| Formula | Case | Functional | Remark | Arrhenius activation energy of molecular desorption (250 °C) [eV] | Log10 of the rate constant of molecular desorption in s⁻¹ (150 °C) | Log10 of the rate constant of molecular desorption in s⁻¹ (250 °C) | Log10 of the rate constant of molecular desorption in s⁻¹ (350 °C) |
|---|---|---|---|---|---|---|---|
| methylated amorphous SiO2 (a model of SiOCH), with 2.8 Si-CH3 and 1.4 OH per nm² | (2,4-dimethylpentadienyl)(ethylcyclopentadienyl)ruthenium adsorbed, 1.45 nm² cell | transition-state theory on rev-vdW-DF2//r2SCAN+rVV10 | not checked against measurements; one patch of a glass that a learned potential made; the slab may have a lower form | 0.70 | 9.9 | 11.5 | 12.5 |